RPBE//rev-vdW-DF2 predicts that the splitting of surface-bound HI into hydrogen and iodine adatoms on the (111) face of rhodium precovered with 11.9 fluorine atoms per square nanometer (supercell area of 1.01 nm²) (remark: not checked against measurements; an adsorbed state may be short-lived) has a reaction energy relative to isolated adsorbed species, without coadsorbate interactions of -0.55 eV.

RPBE//rev-vdW-DF2 gives the CH3OH + F → CH3O + HF reaction with all species adsorbed on Ir(100) (remark: not checked against measurements) a reaction energy relative to isolated adsorbed species, without coadsorbate interactions of -0.11 eV.

rev-vdW-DF2 predicts that the reaction Mo((CH3)3CN)2(N(CH3)2)2* → Mo((CH3)3CN)(N(CH3)2)2* + (CH3)3CN* on Si-terminated Mo3Si(110) (remark: this method puts whole depositions too far uphill) has a reaction energy relative to isolated adsorbed species, without coadsorbate interactions of -0.66 eV.

optB88-vdW//rev-vdW-DF2 gives the CH3CH2I* → CH2CH2I* + H* step on Mo(110) with a PhCH3 precoverage of 1.1 nm⁻² (supercell area of 1.75 nm²) (remark: not checked against measurements; an adsorbed state may be short-lived) a reaction energy relative to isolated adsorbed species, without coadsorbate interactions of 0.20 eV.

rev-vdW-DF2 predicts that the reaction Ru(chd)(CO)3* + O* → Ru(cyclo[CH2CHCHCHCHCH])(CO)3* + OH* on Ru(10-11) (chd: 1,3-cyclohexadiene) (remark: this method puts whole depositions too far uphill; an adsorbate's ring lies on the surface, and has nearly left its metal) has a reaction energy relative to isolated adsorbed species, without coadsorbate interactions of -0.24 eV.

optB88-vdW//rev-vdW-DF2 gives the reaction Al(CH3)2Cl2* + ZrCl3* → Zr(CH3)Cl3* + Al(CH3)Cl2* on Al-terminated D023-ZrAl3(110) (remark: this method puts whole depositions too far uphill) a reaction energy relative to isolated adsorbed species, without coadsorbate interactions of -0.79 eV.

RPBE//rev-vdW-DF2 gives the reaction Al(hfac)(CH3)2* → Al(CH3)2* + hfac* on Cu(111) (hfac: hexafluoroacetylacetonate) (remark: this method puts whole depositions too far uphill) a reaction energy relative to isolated adsorbed species, without coadsorbate interactions of 1.78 eV.

rev-vdW-DF2 gives CH3O(a) → HCHO(a) + H(a) on RuAl(110)-Al/Ru (remark: not checked against measurements) a reaction energy relative to isolated adsorbed species, without coadsorbate interactions of -0.19 eV.

rev-vdW-DF2//r²SCAN+rVV10 predicts that the reaction O-H* + (O)2TaCl3* → (O)3TaCl2* + HCl (later ligand exchange; following O-H* + TaCl5 → O-TaCl4* + HCl and then O-H* + O-TaCl4* → (O)2TaCl3* + HCl; the grafted Ta is bonded to two O and one OH of the surface) on hydroxylated α-Al2O3(0001) surface bearing 15.3 bridging OH per nm² (cell area 1.37 nm²) (remark: not checked against measurements) has an energy of the separated products relative to the initial state of 1.40 eV, a reaction energy to the adsorbed products, before desorption of 0.88 eV and an energy required to desorb the gaseous product of 0.51 eV.

r²SCAN+rVV10//rev-vdW-DF2 gives Si3H8* + I* → SiH3SiH2SiH2* + HI* on the Si-terminated HfSi(210) surface (b < c < a) (remark: not checked against measurements; an adsorbate has partly split) a reaction energy relative to isolated adsorbed species, without coadsorbate interactions of 1.10 eV.

rev-vdW-DF2//r²SCAN+rVV10 gives the reaction CH3* + H* → CH4(g) (recombinative desorption) at two bonded surface atoms (Ga-CH3 and As-H) on otherwise adsorbate-free GaAs(110) slab with an applied in-plane strain of +1.5% (1.39 nm² supercell) (remark: not checked against measurements) an overall reaction energy, products separated of -0.26 eV, a reaction energy to the adsorbed products, before desorption of -0.41 eV and a ΔE_des of the gaseous product of 0.15 eV.

optB88-vdW//rev-vdW-DF2 predicts that the dissociation of adsorbed CCHCH2CHCCHCO into adsorbed CCHCH2CHCCHC and O on Pt(111) (remark: not checked against measurements) has a reaction energy relative to isolated adsorbed species, without coadsorbate interactions of 1.26 eV.

RPBE//rev-vdW-DF2 predicts that CH3C(CH)OH(a) → CH3C(CH)O(a) + H(a) on CoSi2(110)-Co/Si (remark: not checked against measurements) has a reaction energy relative to isolated adsorbed species, without coadsorbate interactions of -0.43 eV.

HSE06-D3(BJ)//r²SCAN+rVV10 predicts that the etch step (*N)SiF3 + ClF3(g) → *N(ClF2) + SiF4(g) (ClF3 breaking the last Si-N back bond; once the site has reacted with 2 HF) on β-Si3N4(0001) with 6.0 × 10^14 cm⁻² NH2 and 6.0 × 10^14 cm⁻² NH (1.50 nm² supercell) (remark: not checked against measurements) has a reaction energy at infinite separation of both reactants and products of -2.26 eV.

r²SCAN+rVV10 gives the ligand transfer F* + ZrCl4 → Cl* + ZrFCl3, which hands Cl to a top Zn atom (originally bonded to 4 F and 1 O) on fluorinated wz-ZnO(10-10), 11.9 F nm⁻² (1.34 nm² supercell) (remark: not checked against measurements; the surface is metastable, as it has a lower form) a reaction energy at infinite separation of both reactants and products of -0.77 eV, an energy of reaction from the isolated reactants to the adsorbed products, without desorption of -2.49 eV and an energy change on desorption of the gaseous product of 1.71 eV.

rev-vdW-DF2 predicts that *CH3CNCH3 → *CH3N + *CH3C on the Al-terminated (100) facet of NiAl (remark: not checked against measurements) has a reaction energy relative to isolated adsorbed species, without coadsorbate interactions of 0.05 eV.

r²SCAN+rVV10 gives the reaction Si-O + H2S → Si-SH + H-O of one molecule with one Si-O bond in a-SiOCN (11 at.% H, Si40O40N18C10H14 supercell) (one scissile bond of 1.63 Å selected for a low-lying transition state, with 4 O around the target Si and 2 Si around the leaving O, whose other bond is at 144° to it) (remark: this method missed its lab check on reaction energies; the glass is a bond-switching model) a reaction energy ΔE referenced to the isolated molecule and the bare glass, negative if favorable of 0.05 eV.

PBE0-D3(BJ) on r²SCAN+rVV10 geometries predicts that the reaction P=O + HCl → P(Cl)-OH of one molecule with one P=O bond in BPSG dielectric containing three boron and two phosphorus atoms per 14 silicon atoms (represented by Si28B6P4O75) (3 typical bonds, averaged) (remark: the same calculation in r2SCAN+rVV10 missed its lab check on reaction energies; the glass is a bond-switching model; many such bonds gave no path; at some sites it includes a lasting rearrangement of the glass) has a reaction energy ΔE referenced to the isolated molecule and the bare glass, negative if favorable of 0.78 eV.

rev-vdW-DF2//r²SCAN+rVV10 gives the ligand transfer F* + SiCl2(CH3)2 → Cl* + SiFCl(CH3)2, which hands Cl to a top Pb atom (originally bonded to 7 F) on (111) surface of β-PbF2 (1.35 nm² supercell) (remark: not checked against measurements; may include a rearrangement of the surface) a reaction energy at infinite separation of both reactants and products of -0.31 eV.

r²SCAN+rVV10 gives the reaction GeCl3* → GeCl2* + Cl* (decomposition of an adsorbed fragment; the group's Cl moves to a surface Ge atom that is two bonds from its site, and its Ge atom bonds to a surface Ge atom that is bonded to its site) at neighbouring atoms of two dimers in one row (Ge-GeCl3 and Ge-Cl) on otherwise bare Ge(001)-(2×1) (2.56 nm² supercell) (remark: not checked against measurements; other bonds change too; the surface rearranged as it relaxed) a reaction energy of 0.14 eV.

r²SCAN+rVV10 gives the reaction Si-O + HBr → Si-Br + H-O of one molecule with one Si-O bond in 7 at.% F-doped silica glass (SiOF) modeled as Si36F8O68 (one bond chosen for product stability, 1.63 Å long, coordination 4 O at the attacked Si and 2 Si at the leaving O, angle at that O 128°) (remark: this method missed its lab check on reaction energies; the glass is a bond-switching model) a reaction energy ΔE referenced to the isolated molecule and the bare glass, negative if favorable of -0.20 eV.

r²SCAN+rVV10 gives the reaction Ge-S + NH3 → Ge-NH2 + H-S of one molecule with one Ge-S bond in GeS2 in the amorphous state (site selected as typical, Ge–S distance 2.22 Å, first shell of 4 S for the attacked Ge and 2 Ge for the leaving S, Ge–S–Ge = 100°) (remark: this method missed its lab check on reaction energies; a learned potential made the glass; other bonds change too) a reaction energy ΔE referenced to the isolated molecule and the bare glass, negative if favorable of 0.79 eV.

RPBE//rev-vdW-DF2 predicts that surface decomposition of CH3CH(CH3)NCHCH3* to CH3CH(CH3)NCCH3* + H* on the Al termination of Ni2Al3(10-11) (remark: not checked against measurements) has a reaction energy relative to isolated adsorbed species, without coadsorbate interactions of 0.26 eV.

RPBE//rev-vdW-DF2 predicts that the reaction HfCp2Cl2* → Hf(cyclo[CCHCHCHCH])CpCl2* + H* on Hf/N-terminated HfN(100) (remark: this method puts whole depositions too far uphill) has a reaction energy relative to isolated adsorbed species, without coadsorbate interactions of -0.55 eV.